reaction of adsorbed H2O with adsorbed Cl to form adsorbed HCl and adsorbed OH on the Si-terminated (112) surface of MoSi2 in the tetragonal structure; optB88-vdW//rev-vdW-DF2 (remark: not checked against measurements); energy of reaction with all species adsorbed separately 0.28 eV
uncovered Ir(111) surface, etch step HBr(g) → Br (on 3 Ir) + H (on 1 Ir) (HBr breaking its H-Br bond), surface unit cell of 1.02 nm²; RPBE//r2SCAN+rVV10 (remark: not checked against measurements); E(product) − E(separated reactants) -0.87 eV
the reaction SiBr3I* → SiBr3* + I* on Si-terminated Mo3Si(110); RPBE//rev-vdW-DF2 (remark: not checked against measurements); energy of reaction with all species adsorbed separately -1.40 eV
otherwise uncovered silicon (001) surface with 2×1 periodicity, reaction SiH2Cl* → SiH2* + Cl* (decomposition of an adsorbed fragment; the group's Cl moves to a surface Si atom that is three or more bonds from its site, and its Si atom bonds to a surface Si atom that is two bonds from its site) at the two atoms of one dimer (Si-SiH2Cl and Si-Cl), surface cell area 2.36 nm²; r2SCAN+rVV10 (remark: not checked against measurements); ΔE_rxn, product at the best site found -0.86 eV
amorphous SiBCN with 8 at.% H (Si28B24N54C8H10 model), reaction Si-N + H2O → Si-OH + H-N of one molecule with one Si-N bond, for a single 1.86 Å bond selected for its low transition-state energy, attacked Si coordinated by 3 N and 1 C, leaving N by 3 Si at 107° and 119° to that bond; PBE0-D3(BJ) on r2SCAN+rVV10 geometries (remark: the same calculation in r2SCAN+rVV10 missed its lab check on reaction energies; the glass is a bond-switching model; this glass's gap and easiest reactions may be those of defects); product-state energy with the free molecule plus empty glass as the zero of energy (negative = more stable) -1.87 eV
CH3CH(ads) → CH2CH(ads) + H(ads) on the Ru(10-15) surface; RPBE//rev-vdW-DF2 (remark: not checked against measurements); energy of reaction with all species adsorbed separately 0.06 eV
bare Cu(111), reaction BuSH → SH* + C4H9* (BuSH = butanethiol), 0.88 nm² cell; RPBE//r2SCAN+rVV10 (remark: not checked against measurements); energy change from isolated reactants to adsorbed products, surface annealed 0.67 eV
elementary step BCl(ads) + H(ads) → HCl(ads) + B(ads) on Rh(111); optB88-vdW//rev-vdW-DF2 (remark: not checked against measurements); energy of reaction with all species adsorbed separately 1.74 eV
amorphous Al2O3 film surface with an areal OH density of 7.2/nm², reaction [C8H17S]* + MoO2Cl2 → Cl* + [C8H17S]MoO2Cl at a full inhibitor layer of 1-octanethiol (bound by OctSH + OH* → C8H17S* + H2O; 4.5 per nm²), 1.11 nm² surface unit cell; rev-vdW-DF2//r2SCAN+rVV10 (remark: not checked against measurements; one patch of a glass that a learned potential made; the slab has a lower form); energy of the adsorbed products relative to the separated reactants -0.73 eV; reaction energy from the separated reactants to the separated products 0.24 eV
decomposition of surface-bound SiF3N(CH3)2 to surface-bound N(CH3)2 and SiF3 on silicon-terminated TaSi2(10-12); rev-vdW-DF2 (remark: not checked against measurements); energy of reaction with all species adsorbed separately -0.70 eV
Al(C2H5)3Cl* → Al(C2H5)2Cl* + C2H5* on Al/Sc-terminated Al3Sc(111); r2SCAN+rVV10//rev-vdW-DF2 (remark: this method puts whole depositions too far uphill); energy of reaction with all species adsorbed separately -0.84 eV
AlI3* → AlI2* + I* on Al/Co-terminated CoAl(110); rev-vdW-DF2 (remark: this method puts whole depositions too far uphill; an adsorbate has partly split; a bond is so stretched that an adsorbate may be little more than its pieces); energy of reaction with all species adsorbed separately -0.50 eV
amorphous sp²-BN, reaction B-N + HF → B-F + H-N of one molecule with one B-N bond, minimum over the sampled bonds of this type; rev-vdW-DF2 on r2SCAN+rVV10 geometries (remark: the same calculation in r2SCAN+rVV10 missed its lab check on reaction energies; the glass is a bond-switching model); product-state energy with the free molecule plus empty glass as the zero of energy (negative = more stable) -3.54 eV
2×1 reconstruction of the clean Si(001) surface, reaction N (adatom) + Si (top layer) → N (top layer) + Si (adatom) (an adatom's exchange into the top layer), surface cell area 2.36 nm²; RPBE//r2SCAN+rVV10 (remark: not checked against measurements; a bare dimer is flat rather than buckled in some state); reaction energy (ΔE_rxn) 0.58 eV; ΔE_rxn, product at the best site found 0.26 eV
Ti(NH)I3* → Ti(NH)I2* + I* on N/Ti-terminated TiN(100); r2SCAN+rVV10//rev-vdW-DF2 (remark: this method puts whole depositions too far uphill); energy of reaction with all species adsorbed separately 0.32 eV
Mo (110), bare, reaction ZnEt2 → C4H9Zn* + H* (by C-H scission; ZnEt2 = diethylzinc), 1.12 nm² surface unit cell; r2SCAN+rVV10 (remark: not checked against measurements; other bonds change too); energy change from isolated reactants to adsorbed products, surface annealed -3.25 eV
bare GaSb(110), reaction Sn (adatom) + Ga (top layer) → Sn (top layer) + Ga (adatom) (an adatom's exchange into the top layer), surface cell area 1.58 nm²; RPBE//r2SCAN+rVV10 (remark: not checked against measurements); reaction energy (ΔE_rxn) -0.16 eV
Al–Cl bond cleavage in Al(N(CH3)2)Cl* to give Al(N(CH3)2)* and Cl* on Al-terminated Al3Ta(110); RPBE//rev-vdW-DF2 (remark: this method puts whole depositions too far uphill); energy of reaction with all species adsorbed separately 0.74 eV
monoclinic HfO2(-111) hydroxylated to 2.3 OH/nm² at terminal sites and 2.3 OH/nm² at bridging sites, reaction O-H* + HfCl4 → O-HfCl3* + HCl, 1.31 nm² surface unit cell; ωB97M-V//r2SCAN+rVV10 (remark: not checked against measurements); energy of the adsorbed products relative to the separated reactants -2.59 eV; reaction energy from the separated reactants to the separated products -1.88 eV; by-product desorption energy 0.70 eV
amorphous SiO2 film surface with an areal OH density of 4.1/nm², reaction O-H* + Mo(C6H6)2 → O-Mo(C6H6)(C6H6·H)* at a full inhibitor layer of acetic acid (bound by AcOH + OH* → C2H3O2* + H2O; 3.4 per nm²), less one molecule per cell,, 1.45 nm² surface unit cell; r2SCAN+rVV10 (remark: not checked against measurements; a spectator ligand has slipped on or left its metal; a structure isn't fully relaxed; one patch of a glass that a learned potential made; the slab has a lower form); energy of the adsorbed products relative to the separated reactants 0.35 eV
splitting of surface-bound BO into adsorbed boron and oxygen atoms on Si-terminated NiSi2(111); r2SCAN+rVV10//rev-vdW-DF2 (remark: not checked against measurements); energy of reaction with all species adsorbed separately 2.00 eV
elementary step cyclo[CH2CH2CH2CH2CH]_ads → cyclo[CH2CH2CH2CHCH]_ads + H_ads at the Si-terminated CoSi2(111) surface; optB88-vdW//rev-vdW-DF2 (remark: not checked against measurements); energy of reaction with all species adsorbed separately 0.52 eV
reaction Al(C2H5)2(dmap)* → Al(C2H5)(dmap)* + C2H5* on Al-terminated θ-CuAl2(001), dmap: 1-dimethylamino-2-propoxide; optB88-vdW//rev-vdW-DF2 (remark: this method puts whole depositions too far uphill); energy of reaction with all species adsorbed separately -0.15 eV
H-free amorphous silicon oxycarbide with 9 at.% C (Si42C10O64 model), reaction Si-O + H2O → Si-OH + H-O of one molecule with one Si-O bond, representative scissile bond of 1.61 Å, attacked Si center 4-fold coordinated by O, departing O 2-fold by Si with a bond angle of 129°; r2SCAN on r2SCAN+rVV10 geometries (remark: the same calculation in r2SCAN+rVV10 missed its lab check on reaction energies; the glass is a bond-switching model; the attacked bond doesn't fully break); product-state energy with the free molecule plus empty glass as the zero of energy (negative = more stable) 0.51 eV